In the lab, MnSO4 (Cmcm) shows a formation enthalpy of -254.6 kcal/mol (298 K, evaluated from literature data). rVV10 gives alpha-manganese sulphate a formation enthalpy of -1.47 eV per atom.

revTPSS predicts that CaTaO2N in Pmc21 has a formation enthalpy of -2.42 eV per atom.